DFT results

Formula & Space group & Method & Result \\
\hline
Ca2NiPt3Ge4 & P-4m2 & r2SCAN & elastic constant C11 158 GPa; elastic constant C12 73.1 GPa; elastic constant C13 108 GPa; elastic constant C33 169 GPa; elastic constant C44 35.7 GPa; elastic constant C66 16.7 GPa \\
MgGa6Al & P4/mmm & r2SCAN & unscreened plasma energy of the conduction electrons 7.21 eV; lowest of the three principal unscreened plasma energies 6.88 eV; lowest plasmon energy 13.87 eV; localized surface plasmon resonance quality factor −ε1/ε2 at 633 nm 0.43; solar absorptivity of the opaque material 25 %; VLT (10 nm film) 9 % \\
CsSnSbF6 & P3 & HSE06 & calculated smallest direct gap 5.88 eV; calculated energy gap including spin-orbit interaction 5.26 eV; calculated SOC-corrected minimum direct gap 5.82 eV \\
Li2MgNiF6 & R3 & r2SCAN+U & formation energy from the elements -3.11 eV per atom \\
Nb2VS4 & C2/m & r2SCAN & electron occupation of the 4d subshell per niobium atom 4.1; niobium 4d band centre (filled states only, Fermi level at zero) -3.16 eV; electron occupation of the 3d subshell per vanadium atom 3.7; vanadium 3d band centre (filled states only, Fermi level at zero) -2.14 eV; electron occupation of the 3p subshell per sulfur atom 4.5; sulfur 3p band centre (filled states only, Fermi level at zero) -4.36 eV \\
KSe2Br4 & P1 & r2SCAN+rVV10 shifted to the HSE06 gap & calculated energy difference ΔE (absorption onset minus band gap) 0.08 eV; photon energy hν at the 10 per micron onset of direct absorption 2.90 eV; 589 nm absorption coefficient due to k-conserving transitions 0.00 per μm; maximum theoretical PV efficiency for a 0.5-micrometer-thick absorber (direct absorption only) 8.9 % \\
BaMg6Zn6 & Immm & r2SCAN & mean Bader atomic volume of barium 27.4 Å3; mean Bader atomic volume of magnesium 8.9 Å3; mean Bader atomic volume of zinc 27.9 Å3 \\
Hf2CoB2 & Cmmm & r2SCAN & atomic volume 12.4 Å³ per atom \\
CuFeAlS4 & P4122 & r2SCAN & logarithmic volume derivative of the magnetic moment 1.65; bulk modulus −V(∂P/∂V) 96.0 GPa \\
Cu2U3S7 & P63 & r2SCAN & occupied S 3p band center relative to the valence band maximum -3.34 eV \\
C5H6Cl2GaN & P-1 & r2SCAN+rVV10 & electron occupation of the 4p subshell per gallium atom 1.2; occupied Ga 4p band center relative to the valence band maximum -2.06 eV; electron occupation of the 2p subshell per carbon atom 2.8; occupied C 2p band center relative to the valence band maximum -4.18 eV; electron occupation of the 3p subshell per chlorine atom 5.5; occupied Cl 3p band center relative to the valence band maximum -0.98 eV \\
TiCrPd6 & P4/mmm & r2SCAN & maximum ρλ over the transport axes 19.0 ×10⁻¹⁶ Ω m² \\
MgAg6In & P4/mmm & r2SCAN & position of the reflectivity dip 460 nm; reflectivity at the dip wavelength 58 % \\
Y3Ru2Zn9 & Immm & r2SCAN & Drude plasma energy ħΩ_p 3.45 eV; rms Fermi velocity ⟨v_F²⟩^(1/2) 3.63 ×10⁵ m/s; figure of merit ρ0λ 16.3 ×10⁻¹⁶ Ω m²; lowest Drude plasma frequency 2.44 eV; maximum plasma frequency 4.27 eV; product of bulk resistivity and mean free path (ρ0λ) along the optimal axis 10.9 ×10⁻¹⁶ Ω m² \\
ScZrRhIr & F-43m & r2SCAN & atomic volume 17.2 Å³ per atom \\
MnCo4In & F-43m & r2SCAN with spin–orbit coupling & Mn orbital magnetic moment (spin quantization axis along a) 0.014 μB; Co orbital magnetic moment (spin quantization axis along a) 0.081 μB \\
Li6Ag5Zn & C2/m & r2SCAN & density of states at the Fermi level 0.29 per eV per atom \\
Hf5TiN5 & C2/m & r2SCAN & incompressibility 247 GPa \\
Mg5Pt2Bi2 & Cmce & r2SCAN & density of states at the Fermi level 0.27 per eV per atom \\
Cr2MnGaN & Pmm2 & r2SCAN & magnitude of the Ga quadrupole coupling constant 5.19 MHz; frequency of the uppermost Ga NQR line 2.93 MHz; Vzz at the N nucleus 1.31 ×10²¹ V/m²; N quadrupolar asymmetry parameter ηQ 0.80; magnitude of the N quadrupole coupling constant 0.647 MHz; frequency of the uppermost N NQR line 0.614 MHz \\
La8Zn & I4/mmm & r2SCAN & Fermi-level DOS projected onto La 5d orbitals (per eV per La atom) 1.22; Fermi-level DOS projected onto La 4f orbitals (per eV per La atom) 0.14; Fermi-level DOS projected onto Zn 3d orbitals (per eV per Zn atom) 0.015 \\
Ba2Ag3In5 & P-4m2 & r2SCAN & Drude plasma energy ħΩ_p 4.16 eV; rms Fermi velocity ⟨v_F²⟩^(1/2) 6.29 ×10⁵ m/s; figure of merit ρ0λ 19.1 ×10⁻¹⁶ Ω m²; lowest Drude plasma frequency 2.56 eV; maximum plasma frequency 4.77 eV; product of bulk resistivity and mean free path (ρ0λ) along the optimal axis 14.6 ×10⁻¹⁶ Ω m² \\
Co2PdPtGe2 & P4mm & r2SCAN & electron occupation of the 4s subshell per germanium atom 1.4; germanium 4s band centre (filled states only, Fermi level at zero) -9.93 eV; electron occupation of the 4p subshell per germanium atom 2.9; germanium 4p band centre (filled states only, Fermi level at zero) -4.65 eV \\
CsRb2GeF7 & P4/mbm & r2SCAN & energy above the ground-state hull 0.0 meV atom⁻¹; crystal binding energy relative to isolated atoms 4.10 eV per atom; crystal density 4.30 g cm⁻³ \\